Q: What does scalar-relativistic r2SCAN give for a free pair of neutral krypton and thallium atoms (lowest electronic state found, positive if the Tl end is positive)?
A: The dipole at 1.4 Å internuclear separation is -4.47 D, the dipole at 1.5 Å internuclear separation is -4.63 D, the dipole at 1.6 Å internuclear separation is -4.69 D, the dipole at 1.8 Å internuclear separation is -4.48 D, the dipole at 2 Å internuclear separation is -3.95 D and the dipole at 2.2 Å internuclear separation is -3.29 D.